InGeSe (R-3m, no. 166), n-type carriers | HSE06 + SOC | highest power factor over relaxation time (with a coefficient of at least 100 microvolt per K, 600 K) 2.9 ×10¹⁰ W/(m K² s) | highest power factor over relaxation time (with a coefficient of at least 100 microvolt per K, 900 K) 6.3 ×10¹⁰ W/(m K² s)
SrYAgSe2S (Cmcm, no. 63), mobile holes (h⁺) | HSE06 + SOC | highest power factor over relaxation time (with a coefficient of at least 100 microvolt per K, 600 K) 17 ×10¹⁰ W/(m K² s)
Sr2GaTaO6 (I4/m, no. 87), mobile holes (h⁺) | r2SCAN + SOC | highest power factor over relaxation time (300 K) 30 ×10¹⁰ W/(m K² s) | highest power factor over relaxation time (600 K) 59 ×10¹⁰ W/(m K² s) | highest power factor over relaxation time (900 K) 74 ×10¹⁰ W/(m K² s)
Zr3Ni4Sb2As2 (I-42m, no. 121), mobile holes (h⁺) | r2SCAN + SOC (remark: The undoped crystal's own electrons and holes change the coefficient by 10 μV/K or more up to 10¹⁸ per cm³ at 600 K and up to 10²⁰ at 900 K, and the second set's often at heavier doping and lower temperature too. Those values, of which some even have their sign reversed, hang on the gap, and on giving electrons and holes the same relaxation time. r2SCAN usually makes a gap too narrow. HSE06 gives these bands a gap of 0.75 eV) | highest power factor over relaxation time (300 K) 14 ×10¹⁰ W/(m K² s) | highest power factor over relaxation time (600 K) 31 ×10¹⁰ W/(m K² s) | highest power factor over relaxation time (900 K) 39 ×10¹⁰ W/(m K² s)
Be2Sn2As3P (C2), holes | HSE06 + SOC | highest power factor over relaxation time (300 K) 6.5 ×10¹⁰ W/(m K² s) | highest power factor over relaxation time (600 K) 25 ×10¹⁰ W/(m K² s) | highest power factor over relaxation time (900 K) 52 ×10¹⁰ W/(m K² s)
Cs2Al2O(PO4)2 (P-1, no. 2), mobile holes (h⁺) | HSE06 + SOC (remark: The holes are so heavy that they may hop rather than move in bands, which the calculation assumes) | highest power factor over relaxation time (300 K) 5.6 ×10¹⁰ W/(m K² s) | highest power factor over relaxation time (600 K) 6.3 ×10¹⁰ W/(m K² s) | highest power factor over relaxation time (900 K) 5.9 ×10¹⁰ W/(m K² s)
NaSr2IO6 (P2_1/c, no. 14), mobile holes (h⁺) | r2SCAN + SOC (remark: The holes are so heavy that they may hop rather than move in bands, which the calculation assumes) | highest power factor over relaxation time (300 K) 9.0 ×10¹⁰ W/(m K² s) | highest power factor over relaxation time (600 K) 9.2 ×10¹⁰ W/(m K² s) | highest power factor over relaxation time (900 K) 9.2 ×10¹⁰ W/(m K² s)
InAlS3 (Cmc21), electrons | r2SCAN + SOC | highest power factor over relaxation time (300 K) 6.0 ×10¹⁰ W/(m K² s) | highest power factor over relaxation time (600 K) 16 ×10¹⁰ W/(m K² s) | highest power factor over relaxation time (900 K) 35 ×10¹⁰ W/(m K² s)